According to DFT-r2SCAN, Ta3InB2 (space group P63/mmc) has an electron occupation of the 5d subshell per tantalum atom of 3.9, an occupied Ta 5d band center relative to the Fermi level of -2.98 eV, an electron occupation of the 5s subshell per indium atom of 1.1, an occupied In 5s band center relative to the Fermi level of -5.72 eV, an electron occupation of the 5p subshell per indium atom of 2.2 and an occupied In 5p band center relative to the Fermi level of -3.09 eV.